According to HSE06, a missing O atom adjacent to a Ta atom occupying a Zr lattice site in monoclinic ZrO$_2$ (charge 0, spin 1/2, on the O site with 4 Zr at a mean 2.21 Å, about C1 symmetry, nucleus: Zr with 7 O at 2.05 to 2.27 Å, 3.42 Å from the atom with the most spin) (remark: hardly checked against measurements for such a metal; the isotropic part is numerically unsure by about 3 MHz; the isotropic part lacks core polarization) has an isotropic ⁹¹Zr HFCC of -8.06 MHz.

At the HSE06 level, an Al atom occupying a Si lattice site adjacent to an Al atom occupying a Si lattice site in ZrSiO$_4$ in I4$_1$/amd, no. 141 (charge -1, spin 1/2, about Cs symmetry, nucleus: Zr with 8 O at 2.08 to 2.32 Å, 2.22 Å from the atom with the most spin) (remark: this charge is never the stable one; the isotropic part is numerically unsure by about 3 MHz; the isotropic part lacks core polarization) shows an isotropic ⁹¹Zr HFCC of 9.40 MHz.

According to HSE06, Al on Hf's site next to Y on Hf's site in HfZrO4 in Pc (polar orthorhombic phase, Hf and Zr in alternate (001) planes, charge -1, spin 1/2, about C1 symmetry, nucleus: Zr with 7 O at 2.02 to 2.33 Å, 2.33 Å from the atom with the most spin) (remark: this charge is never the stable one; the isotropic part is numerically unsure by about 3 MHz; the isotropic part lacks core polarization) has an isotropic ⁹¹Zr HFCC of 5.36 MHz.

According to HSE06, a Zr atom occupying a Hf lattice site adjacent to a Ca atom occupying a Hf lattice site in monoclinic HfO$_2$ (charge -1, spin 1/2, about C1 symmetry, nucleus: Zr with 7 O at 1.95 to 2.30 Å, part of the defect, 3.83 Å from the atom with the most spin) (remark: this charge is never the stable one; the isotropic part is numerically unsure by about 3 MHz; the isotropic part lacks core polarization) has an isotropic ⁹¹Zr HFCC of 0.11 MHz.